DFT results

crystal  space group  theory  result
La2Zn3GaAl4  P-4m2  DFT (r2SCAN)  reflectivity for light of wavelength 450 nm 60 %; reflectivity for light of wavelength 550 nm 58 %; reflectivity for light of wavelength 633 nm 59 %; reflectivity for light of wavelength 650 nm 59 %
La₃S₈Y₅  R-3m  DFT (r2SCAN)  ωp 5.46 eV; rms band velocity at the Fermi level 7.32 ×10⁵ m/s; ρ0λ product 12.9 ×10⁻¹⁶ Ω m²; lowest plasma frequency ωp 5.39 eV; maximum plasma frequency 5.58 eV; electrical resistivity times electron mean free path (ρ·λ) for transport along the best axis 12.2 ×10⁻¹⁶ Ω m²
CuDy₂Ge₄O₁₂  P-1  DFT (r2SCAN)  μ_Cu (excl. 4f moments) 0.71 μB
HfNScZr₂  P4/mmm  DFT (r2SCAN)  DOS at EF 0.86 per eV per atom
AgCaCl₄Na  Imma  r²SCAN+rVV10  calculated bandgap 3.86 eV
Tm5S7  C2/m  DFT (r2SCAN)  resistivity–mean free path product along the worst axis 295 ×10⁻¹⁶ Ω m²
HO₂₄P₇Ta₂Tl₂  P2₁/m  DFT (r2SCAN)  shear modulus G 19.8 GPa; E 49.5 GPa; Poisson's ratio (μ) 0.25; ρ 4.42 g cm⁻³; bulk modulus 32.3 GPa; elastic anisotropy index Aᵁ 1.1
NiPdRh₂  P4/mmm  DFT (r2SCAN)  interband part of Im ε(ω) at a photon energy of 0.5 eV 84; interband part of Im ε(ω) at a photon energy of 0.75 eV 70; interband part of Im ε(ω) at a photon energy of 1 eV 57; interband part of Im ε(ω) at a photon energy of 1.25 eV 48; interband part of Im ε(ω) at a photon energy of 1.5 eV 40; interband part of Im ε(ω) at a photon energy of 2 eV 25